First-principles data

r2SCAN+rVV10 run on film of P4/nmm BiOCl(001) on R3̄m LaCuO₂(011̄2) finished: work of separation per unit area = 0.500 J/m², shortest nearest-neighbor distance across the interface = 2.64 angstrom, interface dipole = 0.852 eV
r2SCAN+rVV10 run on film of P6₃/mmc Ti₂GaN(0001) on Fddd Ag₂SO₄(001) (remark: this method failed a lab check: work of separation) finished: work of separation per unit area = 2.84 J/m²